First-principles data

Calculations on CaSc5Pt6 in #65 with DFT-r2SCAN yield a Sc 3d orbital occupancy per atom of 1.8, an occupied Sc 3d band centre relative to EF of -2.99 eV, a Pt 5d orbital occupancy per atom of 9.1 and an occupied Pt 5d band centre relative to EF of -3.66 eV.
With DFT-r2SCAN, we obtain for Ti5NbSn2 in I4/mmm a Sn 5p orbital occupancy per atom of 3.1 and an occupied Sn 5p band centre relative to EF of -3.04 eV.
Calculations on Ba3Sn2Sb2 in C2/m with r2SCAN+rVV10 yield a Ba 5p orbital occupancy per atom of 6.0, a VBM-referenced center of mass of the occupied Ba 5p partial DOS of -14.03 eV, a Sn 5s orbital occupancy per atom of 1.6, a VBM-referenced center of mass of the occupied Sn 5s partial DOS of -7.50 eV, a Sn 5p orbital occupancy per atom of 3.1 and a Sb 5s orbital occupancy per atom of 1.7.
Calculations on Sr3CaV4O12 in #8 with r2SCAN+U yield a V 3d orbital occupancy per atom of 3.0, a VBM-referenced center of mass of the occupied V 3d partial DOS of -3.98 eV, an O 2p orbital occupancy per atom of 5.1 and a VBM-referenced center of mass of the occupied O 2p partial DOS of -3.89 eV.
Calculations on CaScB4 in #191 with DFT-r2SCAN yield a Sc 3d orbital occupancy per atom of 1.8, an occupied Sc 3d band centre relative to EF of -2.79 eV, a B 2p orbital occupancy per atom of 2.7 and an occupied B 2p band centre relative to EF of -3.15 eV.
With r2SCAN+rVV10, we obtain for Cs2HfCl4F2 in #12 a Cs 5p orbital occupancy per atom of 6.0, a VBM-referenced center of mass of the occupied Cs 5p partial DOS of -5.67 eV, a Hf 5d orbital occupancy per atom of 1.8, a VBM-referenced center of mass of the occupied Hf 5d partial DOS of -2.64 eV, a Cl 3p orbital occupancy per atom of 5.5 and a VBM-referenced center of mass of the occupied Cl 3p partial DOS of -1.12 eV.
Calculations on CsCl-type barium telluride with r2SCAN+rVV10 yield a Ba 5p orbital occupancy per atom of 6.0, a VBM-referenced center of mass of the occupied Ba 5p partial DOS of -13.59 eV, a Te 5s orbital occupancy per atom of 1.9, a VBM-referenced center of mass of the occupied Te 5s partial DOS of -10.01 eV, a Te 5p orbital occupancy per atom of 5.4 and a VBM-referenced center of mass of the occupied Te 5p partial DOS of -1.70 eV.
With DFT-r2SCAN, we obtain for Co2RuIr2 in #164 a Co 3d orbital occupancy per atom of 7.7, an occupied Co 3d band centre relative to EF of -2.76 eV, a Ru 4d orbital occupancy per atom of 7.2, an occupied Ru 4d band centre relative to EF of -3.35 eV, an Ir 5d orbital occupancy per atom of 7.9 and an occupied Ir 5d band centre relative to EF of -3.85 eV.
Calculations on Y2Cu2In in P4/mbm with DFT-r2SCAN yield an Y 4d orbital occupancy per atom of 2.2, an occupied Y 4d band centre relative to EF of -2.07 eV, a Cu 3d orbital occupancy per atom of 9.7, an occupied Cu 3d band centre relative to EF of -3.33 eV, an In 5s orbital occupancy per atom of 1.2 and an occupied In 5s band centre relative to EF of -5.75 eV.
With r2SCAN+rVV10, we obtain for CsPd2Te3 in #164 a Cs 5p orbital occupancy per atom of 6.0, a VBM-referenced center of mass of the occupied Cs 5p partial DOS of -8.97 eV, a Pd 4d orbital occupancy per atom of 9.2, a VBM-referenced center of mass of the occupied Pd 4d partial DOS of -2.96 eV, a Te 5s orbital occupancy per atom of 1.8 and a VBM-referenced center of mass of the occupied Te 5s partial DOS of -11.20 eV.
With DFT-r2SCAN, we obtain for PtIn3 in #63 a Pt 5d orbital occupancy per atom of 9.0, an occupied Pt 5d band centre relative to EF of -3.68 eV, an In 5s orbital occupancy per atom of 1.1, an occupied In 5s band centre relative to EF of -5.54 eV, an In 5p orbital occupancy per atom of 1.9 and an occupied In 5p band centre relative to EF of -3.87 eV.
Calculations on SrV4O10 in P-1 with r2SCAN+U yield a V 3d orbital occupancy per atom of 2.9, a VBM-referenced center of mass of the occupied V 3d partial DOS of -4.40 eV, an O 2p orbital occupancy per atom of 4.8 and a VBM-referenced center of mass of the occupied O 2p partial DOS of -4.00 eV.
With r2SCAN+rVV10, we obtain for V2Te in #129 a V 3d orbital occupancy per atom of 4.0, an occupied V 3d band centre relative to EF of -1.67 eV, a Te 5s orbital occupancy per atom of 1.8, an occupied Te 5s band centre relative to EF of -12.13 eV, a Te 5p orbital occupancy per atom of 4.2 and an occupied Te 5p band centre relative to EF of -4.13 eV.
With DFT-r2SCAN, we obtain for Ge(TeO3)2 in #14 a Te 5p orbital occupancy per atom of 1.9, a VBM-referenced center of mass of the occupied Te 5p partial DOS of -3.70 eV, an O 2p orbital occupancy per atom of 5.0 and a VBM-referenced center of mass of the occupied O 2p partial DOS of -2.32 eV.
With r2SCAN+U+rVV10, we obtain for VO(SO4)·6H2O in #2 an O 2p orbital occupancy per atom of 4.9 and a VBM-referenced center of mass of the occupied O 2p partial DOS of -4.36 eV.
With r2SCAN+rVV10, we obtain for Hg(NO3)(OH) (mercury(II) hydroxide nitrate) in #14 an O 2p orbital occupancy per atom of 4.7 and a VBM-referenced center of mass of the occupied O 2p partial DOS of -3.34 eV.